Simulation summary

## Bi1 Ir4 Sn3 Sr2 (#115)
DFT (r2SCAN) results
magnitude of e²qQ/h at the Bi site: 268 MHz
Bi NQR frequency ν_NQR (highest line): 44.7 MHz

## LiAg2LaCl6 (R3)
r²SCAN+rVV10 results
lithium electric field gradient (Vzz): 0.00 ×10²¹ V/m²
lanthanum electric field gradient (Vzz): 0.23 ×10²¹ V/m²
ηQ(La): 0.00
magnitude of e²qQ/h at the La site: 1.15 MHz
La NQR frequency ν_NQR (highest line): 0.247 MHz

## P4 Pr3 Rb3 S16 (#2)
r²SCAN+rVV10 results
C44: 11.7 GPa
C55: 14.1 GPa
C66: 9.3 GPa
C14: 3.7 GPa
C15: -0.2 GPa
C16: 0.0 GPa

## C1 Rh1 Zr3 (#63)
DFT (r2SCAN) results
electronic DOS at the Fermi energy: 0.91 per eV per atom

## B1 Bi1 Sc3 (#65)
DFT (r2SCAN) results
bismuth 6p occupation number per atom: 3.9
occupied Bi 6p band centre relative to EF: -3.13 eV

## Bi1 In1 Mn2 O6 (#146)
r²SCAN+U results
saturation magnetization: 0.78 T

## Ni3 Pr7 (#186)
DFT (r2SCAN) results
praseodymium 5d occupation number per atom: 2.3
occupied Pr 5d band centre relative to EF: -1.36 eV
nickel 3d occupation number per atom: 8.9
occupied Ni 3d band centre relative to EF: -1.93 eV

## Au1 Cl7 Se1 (#14)
r²SCAN+rVV10 results
⟨q_Bader⟩(Au): 0.84 e
⟨q_Bader⟩(Se): 1.32 e
⟨q_Bader⟩(Cl): -0.31 e